Computed values

Formula	Symmetry	Case	experiment	Theory	Remark	Result
Mg2Y3Zn	No. 164	-	-	DFT-PBEsol	-	average volume per atom 24.8 Å3/atom
TlPS2Se2	No. 5	-	-	DFT (r2SCAN)	-	mean distance between the thallium site and the 4 closest atoms 2.654 Å
K2HgSiSe4	I-42m	-	-	vdW-DF2	-	minimum optical phonon frequency ω_min at the Γ point (imaginary modes negative) 28.47 cm⁻¹
potassium niobium oxide	No. 38	-	electronic permittivity 4.69, refractive index 2.3	DFT (LDA)	-	average high-frequency dielectric constant 5.386; directionally averaged long-wavelength refractive index 2.321
C11b Zr2Pd	-	sheared by +1.5% between the [110] and [001] axes	-	DFT-PBEsol	-	minimum optical phonon frequency ω_min at the Γ point (imaginary modes negative) 118.1 cm⁻¹
Cs2SrPbCl6	No. 225	-	-	DFT (r2SCAN)	-	electron band mass 0.61 m₀
ZnV2Te4	C2/m	-	-	MACE-MPA-0 (machine-learned potential)	-	shear modulus (VRH average) 16.18 GPa; Young's modulus (Voigt–Reuss–Hill average) 43.04 GPa; Poisson's ratio (Voigt–Reuss–Hill average) 0.330; polycrystalline longitudinal sound velocity 3.125 km/s; transverse sound velocity vt of the polycrystalline aggregate 1.575 km/s; elastic Debye temperature θD 180.7 K
BaLa3Pd	No. 107	constrained to the BaSr3Pd lattice	-	DFT (r2SCAN)	-	DOS within ~0.2 eV of EF 2.153 states/eV per atom
Cs2SnCl4Br2	No. 139	-	-	DFT (LDA)	-	bulk modulus B 19 GPa
CdZn2S3	No. 9	external pressure of 2 GPa	-	DD-r²SCANH	-	theoretical lowest direct bandgap 3.459 eV
Ga2AlN2P	No. 156	(11-20) biaxial strain, ε = +2%	-	DFT (LDA)	-	DOS within ~0.2 eV of EF 0.086 states/eV per atom
NaAgMgSiTe4	No. 82	-	-	hybrid DFT (HSE06)	-	minimum optical phonon frequency ω_min at the Γ point (imaginary modes negative) 28.20 cm⁻¹
Ti4NiAg	Cmmm	-	-	hybrid DFT (HSE06)	without LO-TO splitting	top zone-centre optical mode 329 cm⁻¹
Cu3BiSe4	No. 12	-	-	PET-OMAD-S (machine-learned potential)	without LO-TO splitting	top zone-centre optical mode 243 cm⁻¹
In4P3N	R3m	-	-	DFT (r2SCAN)	-	theoretical VBM–CBM gap 0.00 eV
MoSiGe	No. 153	-	-	hybrid DFT (HSE06)	-	average volume per atom 14.0 Å3/atom